formula	space group	system	method	remark	result
ScHf3Al8	P3m1	neutral N interstitial, 36-atom cell	SCAN	-	electronic DOS in a window of about ±0.4 eV centered on the Fermi energy 0.356 states/eV per atom
1T-PdTe2	-	Pt substituting for Pd, substituted fraction x = 1/9	r²SCAN	-	electronic DOS in a window of about ±0.4 eV centered on the Fermi energy 0.431 states/eV per atom
Cu3BiS4	I-42m	neutral H interstitial, supercell of 32 atoms	r2SCAN+SOC	-	electronic DOS in a window of about ±0.4 eV centered on the Fermi energy 0.542 states/eV per atom
Y4CuSeS2	P2/m	Ta substituting for Y (next to 2 Cu, 3 S and 1 Se), substituted fraction x = 1/16	r²SCAN	-	electronic DOS in a window of about ±0.4 eV centered on the Fermi energy 0.467 states/eV per atom
Fe2PtPdSiGe	P4mm	-	r²SCAN	-	electronic DOS in a window of about ±0.4 eV centered on the Fermi energy 0.616 states/eV per atom; spin polarisation in the vicinity of the Fermi level -59.02 %; largest local magnetic moment (spin contribution) 2.351 Bohr magnetons
Sc8Sn2SeS5	Immm	-	HSE	-	electronic DOS in a window of about ±0.4 eV centered on the Fermi energy 0.345 states/eV per atom; Sc4SnSe3–Sc4SnS3 mixing energy (Cmmm endmembers as reference) 17.49 meV per atom
WRu2	C2/c	-	GGA-PBEsol	-	electronic DOS in a window of about ±0.4 eV centered on the Fermi energy 0.814 states/eV per atom
UV2	Fd-3m	neutral vacancy on the vanadium sublattice, supercell of 24 atoms	TM	doubtful: the cell isn't fully relaxed	electronic DOS in a window of about ±0.4 eV centered on the Fermi energy 1.824 states/eV per atom
TaW3S4Se4	Pm	Sb substituting for W (site 3 of 3), substituted fraction x = 1/6	r2SCAN+rVV10	-	electronic DOS in a window of about ±0.4 eV centered on the Fermi energy 0.353 states/eV per atom
Ti3IrCo2	P4/mmm	neutral vacancy on the Ti sublattice (8-fold site), supercell of 24 atoms	GGA-PBEsol	-	electronic DOS in a window of about ±0.4 eV centered on the Fermi energy 1.035 states/eV per atom; spin polarisation in the vicinity of the Fermi level 3.71 %
Nb10Mo	C2/m	neutral vacancy on the Nb sublattice (site 2 of 5), supercell of 33 atoms	r²SCAN	-	electronic DOS in a window of about ±0.4 eV centered on the Fermi energy 1.211 states/eV per atom
CoNiAl6	P-6m2	-	TPSS	-	electronic DOS in a window of about ±0.4 eV centered on the Fermi energy 0.328 states/eV per atom